SevenNet-l3i5 (machine-learned potential) gives the (100) facet of ScMnPt2 (space group I4/mmm, no. 139) (d_slab = 8.2 Å) a surface formation energy of 1.51 J m⁻².
r²SCAN predicts that the Ir(Co) defect in Hf3Co2Cu3 (space group P31m, no. 157) (1-in-6 replacement) has a lattice parameter a of 6.678 Å, a unit-cell parameter c of 3.212 Å, a doped-site bond distance d_avg, averaged over the 9 nearest neighbours of 2.677 Å and a per-atom volume change ΔV/V0 of 1.996 %.
LDA gives Ta7MoSi4 (space group Imma, no. 74) (far configuration) a density of states within about 0.4 eV of the Fermi energy of 0.643 states/eV per atom.
HSE predicts that the Au(Zn) defect (site 2 of 3) in La2Zn4Al3Si (space group C222, no. 21) (1-in-12 replacement) has a substitutional energy of -0.92 eV.
HSE predicts that LaPd4Ge2 (space group P42/mnm) has a density of states within about 0.4 eV of the Fermi energy of 0.429 states/eV per atom.
HSE gives the S(O) defect (site 1 of 4) in YIrO4 (space group P21/c, no. 14) (1-in-32 replacement) a substitutional energy of 2.60 eV.
MEAM (force field) predicts that the (11-20) facet of Ni3Cu (space group R-3m, no. 166) (d_slab = 7.4 Å) has a surface formation energy of 1.83 J m⁻².
r²SCAN gives Ta3Ru (space group P4/mmm, no. 123) a density of states within about 0.4 eV of the Fermi energy of 0.474 states/eV per atom.
r²SCAN gives the neutral Vac(Co) defect in FeCo2PtNi4 (space group P4mm, no. 99) (supercell size: 32 atoms, reference: pure elements) a formation energy of 1.65 eV.
HSEsol gives a sheet of In2Ga4Te5Se (remark: doubtful) an EA of 3.49 eV.
HSE gives the As(S) defect (site 4 of 6) in cadmium sulfide (space group Cm, no. 8) (1-in-24 replacement) a calculated maximum bandgap in the neighbourhood of the Fermi energy of 0.905 eV, a calculated gap between the highest occupied and lowest unoccupied levels of 0.000 eV, a total magnetic moment per cell of 1 Bohr magnetons and a maximum spin magnetic moment on a single atom of 0.310 Bohr magnetons. As measured, undoped CdS (wurtzite, zincblende) has a band gap of 2.42 eV (300 K, direct).
GGA-PBEsol gives the (11-20) facet of In3Se (space group R-3m, no. 166) (d_slab = 5.9 Å) a mean NN distance of 2.875 Å, a slab thickness d between the centres of the outermost atoms of 4.054 Å and a min. internuclear distance of 2.755 Å.
RPA@r2SCAN gives A15 V3Ni a formation energy per atom of -0.13 eV atom⁻¹.
GGA-PBEsol gives Hf3Zr4TaN8 (space group R-3m, no. 166) a density of states within about 0.4 eV of the Fermi energy of 0.320 states/eV per atom.
N12 predicts that the Ga(Al) defect in LaYAl2 (space group P4/mmm, no. 123) (1-in-16 replacement) has a density of states within about 0.4 eV of the Fermi energy of 0.587 states/eV per atom.
sX-LDA gives the Sb(As) defect in RuAsTe (space group P-1, no. 2) (1-in-12 replacement) a calculated maximum bandgap in the neighbourhood of the Fermi energy of 1.443 eV and a calculated gap between the highest occupied and lowest unoccupied levels of 1.443 eV.
HISS predicts that the (110) facet of half-Heusler MgPdSb (space group F-43m, no. 216) (d_slab = 15.5 Å) has a WF of 4.57 eV.
optPBE-vdW predicts that Fe5Ni3B4 (space group Amm2, no. 38) (remark: doubtful: it includes the strain energy of another functional's geometry) has a formation energy per atom of -0.21 eV atom⁻¹.
r2SCAN+rVV10 predicts that the neutral Co(W) defect in W2CoPt (space group I4/mmm, no. 139) (supercell size: 36 atoms, reference: pure elements) has a formation energy of -0.35 eV.
PBEsol+SOC predicts that the (001) surface of Fe5Al6 (space group Immm) (5.9 Å film) has a WF of 4.62 eV.
SevenNet-l3i5 (machine-learned potential) predicts that Nb5TaGe4 (space group P4/m) has a second-order elastic constant C44 of 90.84 GPa, a highest zone-center phonon frequency of the computed cell of 265.2 1/cm, a Voigt-Reuss-Hill Poisson ratio ν_VRH of 0.305, a speed of sound (longitudinal, polycrystalline) of 5.332 km/s, a speed of sound (shear waves, polycrystal) of 2.823 km/s and an elastic Debye temperature θD of 365.3 K.
PET-MAD-S 1.6 (machine-learned potential) gives Ca2C2At (space group C2/c, no. 15) a volume per atom of 23.4 A^3/atom.
r2SCAN+SOC predicts that the (001) facet of Au2Cu3Al2 (space group C2/m, no. 12) (d_slab = 18.9 Å) has a calculated bandgap energy of 0.00 eV.
TASK gives the O(N) defect (site 2 of 4) in SnSi2N4 (space group Cc, no. 9) (1-in-16 replacement) a total magnetic moment per cell of 1 Bohr magnetons and a maximum spin magnetic moment on a single atom of 0.334 Bohr magnetons.
LDA gives Ga3Al2P3Sb2 (space group R3m) (remark: doubtful: it includes the strain energy of another functional's geometry) a formation energy per atom of -0.29 eV atom⁻¹.
mBEEF predicts that Sr substituting for La (site 1 of 2) in CaLa5S8 (space group I-4) (1 in 10) (remark: doubtful: it includes the strain energy of another functional's geometry) has a substitutional energy of -0.39 eV.
BEEF-vdW predicts that Pt2Pd4B (space group Fddd, no. 70) has a density of states within about 0.4 eV of the Fermi energy of 0.973 states/eV per atom.
r²SCAN gives the (11-20) facet of Sr2LaRh (space group R3m, no. 160) (d_slab = 10.4 Å) a density of states within about 0.2 eV of the Fermi energy of 0.810 states/eV per atom.
BEEF-vdW predicts that Zr2S3 (space group C2/m, no. 12) has a density of states within about 0.2 eV of the Fermi energy of 0.497 states/eV per atom.
HSE12 gives a (111) film of TaH2 (about 10 Å thick) a density of states within about 0.2 eV of the Fermi energy of 0.368 states/eV per atom.
r²SCAN predicts that Ir substituting for Co in Ti4CoAl3 (space group Cm) (1 in 5) has a density of states within about 0.4 eV of the Fermi energy of 0.872 states/eV per atom.
HSE gives Sr2RhZn (space group R3m, no. 160) a density of states within about 0.4 eV of the Fermi energy of 0.514 states/eV per atom.